crystal  symmetry  case  functional  remark  result
the aqueous cleavage of the Si-O bond of Si(OSi(OH)3)F2-OSi(OH)3 (a cluster model of SiO2) by HF2⁻  -  3 further explicit waters, etchant at 1 mol/L, associative path  ωB97M-V/C-PCM//B3LYP-D4  this method missed its lab check  activation free energy at 25 °C (largest rise from the reactants or any earlier minimum) 30.8 kJ mol⁻¹; decadic logarithm of the Eyring–Polanyi rate per bond in s⁻¹ at 25 °C with etchant at 1 mol dm⁻³ 7.4
Al(111) (clean)  -  band of the skeletal bend at C bonded to Mo and O (mixed with the skeletal bend at Mo bonded to three Al and five C; the 3rd highest in wavenumber of 4 such; 2 modes per cell) at the reacting site after the step Mo(CO)6 → Mo(CO)5* + CO*, computational cell 1.1 nm² in area  rev-vdW-DF2  not checked against measurements; the product may have lower forms  absolute IR intensity A per cell (E-field perpendicular to the surface) 0.0 km/mol
the reaction cyclo[C(O)CCHCH2CHCCH2CH2]* → CCHCH2CHCCH2CH2CO* on Pt(111)  -  -  rev-vdW-DF2  -  d_TS(C–C) of the breaking bond 1.95 Å; imaginary frequency of the transition state (magnitude, rigid slab) 499 cm-1; q_Bader(ads) at the TS -0.29 e; ZPE correction to E_a,fwd -0.06 eV
Si-Ge bond breaking by OH⁻(aq) in SiGe modeled as a Si(GeH₃)(SiH₃)(OH)-GeH₃ cluster  -  associative pathway, 3 additional explicit waters, etchant concentration 1 mol/L  ωB97M-V/SMD//B3LYP-D4  this method missed its lab check; no saddle was found, so a constrained structure stands in for it  relative electronic energy of TS2 (Si-Ge scission, separated reactants as zero) -58.6 kJ mol⁻¹
IrSi  Pnma  niobium interstitial (Nbᵢ)  RPBE on r2SCAN geometries  not checked against measurements; it pushes an atom of Ir off its site  dissolution energy of Nb, referenced to bulk Nb 1.95 eV
SiOCH₃ adsorbed on Si-terminated ZrSi₂(021) (axes c < a < b)  -  -  rev-vdW-DF2  -  d_min(Si_ads-Si_surf) 2.40 Å; d_min(Si–Zr), adsorbate Si to surface Zr 2.94 Å; d_C–H of the adsorbed species 1.10 Å; d_C–O of the adsorbed species 1.43 Å; d_O–Si of the adsorbed species 1.65 Å
H-passivated InN(0001)  -  reaction GaCl(g) + H* → GaHCl* (insertion in a surface bond) at a surface In atom, θ_H = 0.75 ML, cell area 1.30 nm²  r2SCAN+rVV10  -  d(Ga-In) of the new bond, product 2.63 Å; d(Ga-H) of the new bond, product 1.54 Å
initially bare NiSi(010), in the setting Pnma, whose b is the shortest axis, after adsorbing 0.9 S per nm²  -  reaction H2S(g) → S(surface) + H2(g), 1.13 nm² cell  r2SCAN+rVV10  not checked against measurements; a rebuilt layer, which a real surface needn't reach; the starting surface has a lower form  mean ΔE_rxn from zero up to this coverage -1.98 eV